Calculated properties

When orthorhombic BaPb in Cmcm, #63 is calculated with r2SCAN + spin-orbit coupling (remark: The undoped crystal's own electrons and holes change the coefficient by 10 μV/K or more up to 10²¹ per cm³ at 300 K, up to 10²¹ at 600 K and up to 10²¹ at 900 K, and the second set's often at heavier doping and lower temperature too. Those values, of which some even have their sign reversed, hang on the overlap, and on giving electrons and holes the same relaxation time. r2SCAN can close a real gap. HSE06 gives these bands no gap), the Seebeck coefficient along c at zero doping and T = 300 K is -9 μV/K, the Seebeck coefficient along c at zero doping and T = 600 K is -18 μV/K and the Seebeck coefficient along c at zero doping and T = 900 K is -29 μV/K.
We ran r2SCAN + spin-orbit coupling on holes in monoclinic Zn₂Sn₂Sb₃As in C2, #5 (remark: The undoped crystal's own electrons and holes change the coefficient by 10 μV/K or more up to 10¹⁸ per cm³ at 300 K, up to 10¹⁹ at 600 K and up to 10²⁰ at 900 K, and the second set's often at heavier doping and lower temperature too. Those values, of which some even have their sign reversed, hang on the gap, and on giving electrons and holes the same relaxation time. r2SCAN usually makes a gap too narrow. HSE06 gives these bands a gap of 0.35 eV) and found that its highest power factor normalised by the relaxation time at room temperature is 4.3 ×10¹⁰ W/(m K² s), its highest power factor normalised by the relaxation time at 600 K is 17 ×10¹⁰ W/(m K² s) and its highest power factor normalised by the relaxation time at 900 K is 34 ×10¹⁰ W/(m K² s).